Calculated properties

DFT-HSE06 gives NpZrS₄ in C2/m a theoretical band gap of 2.22 eV.